Simulation summary

rutile SnO2, at a pressure of 6 GPa / PBE0@PBE / calculated direct band gap 3.427 eV [observed: SnO2 (rutile, P42/mnm) at ambient pressure: band gap = 3.7 eV (0 K)]
TaKO2S [P4mm, no. 99] / LAK / calculated direct band gap 2.995 eV